First-principles data

| Compound | Case | Functional | Remark | Isotropic hyperfine coupling a_iso of gallium-69 [MHz] | Principal ⁶⁹Ga hyperfine coupling constant of smallest magnitude [MHz] | ⁶⁹Ga hyperfine coupling A_yy (intermediate-magnitude principal value) [MHz] | Principal ⁶⁹Ga HFCC (largest in magnitude) [MHz] |
|---|---|---|---|---|---|---|---|
| amorphous InGaZnO4 of low density (4.75 g/cm³) | Ga atom (neighbours O at 1.82, 1.84 and 1.84 Å; H at 1.62 Å; nearest metal Zn at 2.71 Å; 1.62 Å from the defect) at an O vacancy holding one H (charge 0; as H on metal; the missing O was bonded to 1 In, 1 Ga and 1 Zn; nearest metals In at 1.8 Å, Zn at 2.0 Å, Ga at 2.3 Å, In at 3.7 Å and Zn at 4.1 Å) | r2SCAN | not checked against measurements; a learned potential made the glass; this method's Ga and In couplings were 30 to 70% too small in two measured radicals; the isotropic part lacks core polarization; this form is never the stable one in HSE06 | 573 | 539 | 540 | 640 |